First-principles data

Crystal, Space group, System, Method, Remark, Result
clean Rh(111) single-crystal surface, -, "ordered monolayer of the carboxylic acid C12H22O2 (R-COOH → RCOO* + ½ H2, R = undec-10-enyl), Γ = 4.6 molecules nm⁻², 2/cell", rev-vdW-DF2, this kind of calculation missed its lab check, "d_SAM (top uncoated-surface atom to top adsorbate atom, excl. H) 13.7 Å"
Al₃Sc (scandium trialuminide), "Pm-3m, No. 221", "random distribution of Si on the Al sublattice, 16% of Al sites, equivalent to 12.0 per 100 total lattice sites", PBEsol, -, crystallographic density D_x 3.17 g/cc; volume change relative to the perfect crystal with the same number of lattice sites (uncertainty at least 0.5 percentage points) -2.3 %
"boron- and gadolinium-codoped wurtzite AlN, with 4.17% and 4.17% of cation sites occupied, respectively", -, "stress-free, single Al₄₄B₂Gd₂N₄₈ special quasirandom structure, collective polarization reversal through the hexagonal-BN-like intermediate", LDA, the same calculation in r2SCAN+rVV10 missed its lab check; real films switch at far lower fields, "intrinsic coercive field from the maximum slope of the switching path, forward 29.7 MV/cm; intrinsic E_c from the steepest slope of the path (backward) 30.7 MV/cm"
CuAu-I ordered InGaAs2, P-4m2, "Te on As's site next to a vacancy of In, an ordered alloy, in its lowest form at each charge", r2SCAN, not checked against measurements, "Ω_rel for q = -1 with E_F at the valence-band maximum -15.8 Å³; defect relaxation volume in charge state -1 at E_F = E_CBM -31.2 Å³; gradient of formation energy against tensile biaxial strain, (001) plane, charge -1, p-type limit (E_F at VBM) 157 meV/%; formation energy change per unit tensile strain under uniaxial stress along [100] (tetragonal axes), lowest value over orientations, q = -1, E_F at the valence band maximum 45 meV/%; max. dE_f/dε over orientations (uniaxial stress ∥ [100], tetragonal cell, tensile ε > 0, q = -1, E_F = E_VBM) 110 meV/%"
4H-carborundum, -, "selenium atom occupying a carbon lattice site, 4H polytype, charge +1, spin 1/2, on the hexagonal site of C, about Cs symmetry, nucleus: Si with 4 C at 1.87 to 1.90 Å, 3.14 Å from the atom with the most spin, mean of 2 alike", DD-PBE0 on HSE06 geometries, "rough, as it's sensitive to the k-mesh; the isotropic part lacks core polarization", isotropic hyperfine constant a(²⁹Si) -20.5 MHz; ²⁹Si anisotropic hyperfine parameter b (with A∥ = a + 2b) -1.31 MHz
β-gallia, "C2/m, No. 12", "defect pair of a calcium atom occupying a gallium lattice site and a nitrogen atom occupying an oxygen lattice site, C1-symmetric configuration at the Ga (CN 6) and O (CN 3) positions, charge +3", PBEsol at r2SCAN's lattice, -, ⟨d(N–O)⟩ over 2 O neighbors of the defect N 1.353 Å
the reaction Ru(MeCp)2* → Ru(cyclo[C(CH2)CHCHCHCH])(MeCp)* + H* on Ru(0001) precovered with 7.5 NH per nm², -, 1.59 nm² cell, optB88-vdW//rev-vdW-DF2, the same calculation in rev-vdW-DF2 missed its lab check on clean surfaces' barriers; the layer has a lower arrangement that the search missed; any barrier to entering the layer is left out, E_TS − E(gas-phase reactant) 0.14 eV
interstitial H2O (molecular or as 2 OH) in a-In-Ga-Zn-O with In:Ga:Zn = 1:2:1, -, "E_F at the CBM, relative to gas-phase H2O", HISS, "a learned potential made the glass; not checked against measurements, and a related check on crystals missed; without dispersion", "standard deviation of the hydroxyl-pair formation energy over sites neighbouring voids, charge 0 0.42 eV"
Co2(CO)6(HC≡CtBu) adsorbed on the clean Ta(110) surface, -, associative (non-dissociative) adsorption at 0.81 nm⁻², r2SCAN+rVV10, "partly dissociated, with a bond stretched by over 18%; at best metastable, as a reacted form is lower in r2SCAN+rVV10", shortest Co(adsorbate)-Ta(surface) bond length 2.65 Å; shortest C(adsorbate)-Ta(surface) bond length 2.10 Å; shortest O(adsorbate)-Ta(surface) bond length 2.10 Å; maximum change in Co–C bond length upon adsorption 1.049 Å; maximum change in C–O bond length upon adsorption 0.261 Å; largest change in Co-Co bond length on adsorption 0.247 Å
uncovered (110) face of molybdenum, -, "band of the Mo-C stretch of CH3 bonded to Mo and Si (mixed with the skeletal bend at Si bonded to three C and three Mo; one mode per cell) at the reacting site after the step SiHMe3 → SiMe3* + H*, 1.1 nm² surface cell", rev-vdW-DF2, the product may have lower forms, ⟨d⟩ of the stretching bonds 2.628 Å
free-standing (201) slab of antipolar orthorhombic (Pbca) ZrO₂ with 12 cation layers, -, "indices in the a, b, c = 10.1, 5.3, 5.1 Å setting, adsorbate-free", r2SCAN+rVV10, not checked against measurements, "CN_eff (cation layer 1 from the surface, two-face average) 4.8; CN_eff (cation layer 2 from the surface, two-face average) 6.5; CN_eff (cation layer 3 from the surface, two-face average) 6.8; CN_eff (cation layer 4 from the surface, two-face average) 6.8; CN_eff (cation layer 5 from the surface, two-face average) 6.8; CN_eff (cation layer 6 from the surface, two-face average) 6.9"
Q³ α-cristobalite SiO₂(101) surface (4.9 SiOH nm⁻²), -, "band of the antisymmetric deformation of CH3 bonded to O (2 modes per cell) at the reacting site after the step O-HfCl3* + MeOH → O-HfCl2(OMe)* + HCl (earlier: HfCl4 binds at O-H and loses Cl as HCl), 1.6 nm² surface cell", r2SCAN+rVV10, not checked against measurements; the product may have lower forms, IR intensity per cell from the dynamic dipole normal to the surface 5.5 km/mol
Si₃N₄/Al₀.₂₅Ga₀.₇₅N stack with interfaces on the polar Al₀.₂₅Ga₀.₇₅N faces, -, Si atom (bonded to 4 N at 1.66 to 1.87 Å; 1.8 Å from the defect's centre; 2.9 Å into the amorphous Si3N4 from the interface at the N face (000-1) of Al0.25Ga0.75N) at an N vacancy (charge +1; 2.3 Å into the amorphous Si3N4 from the interface at the N face (000-1) of Al0.25Ga0.75N) in a stack, PBEsol ΔSCF on HSE06 geometries, atoms' shifts narrowly missed their lab check; one small model of the interface; includes a wider rearrangement of the stack; a bond of the stack has broken; a lower structure may be missing; the frozen core made Si's shifts 12% too large in test molecules, "Si 2p chemical shift relative to the same atom in the absence of the defect -0.01 eV; initial-state contribution to the Si 2p core-level shift relative to the same atom without the defect -0.27 eV; screening part of the defect-induced Si 2p core-level shift (same atom, with vs. without the defect) 0.26 eV"
w-aluminium nitride, -, "defect pair of a magnesium atom occupying an aluminum lattice site and a hydrogen interstitial defect, +1 charge state, S = 1/2, symmetry close to Cs", DD-PBE0 on HSE06 geometries, -, net unpaired spin on all aluminum atoms combined -0.01 electrons; net unpaired spin on all hydrogen atoms combined 0.00 electrons; net unpaired spin on all magnesium atoms combined 0.02 electrons; net unpaired spin on all nitrogen atoms combined 0.98 electrons
HCOOH on chlorinated m-HfO₂(-111) with 2.3 on-top and 6.9 bridge-bonded Cl per nm², -, associative (non-dissociative) adsorption at 0.76 nm⁻², HSE06-D3//r2SCAN+rVV10, not checked against measurements, ΔE_ads (negative means binding) -0.46 eV
reactant complex of the gas-phase abstraction Ir(EtCp)(CO)2 + H → Ir(cyclo[C(CH2CH2)CHCHCHCH])(CO)2 + H2, -, multiplicity: doublet, PBE0-D3(BJ)//ωB97X-D3(BJ), not checked against measurements, enthalpy change from the free reactants at 298 K -107.4 kJ/mol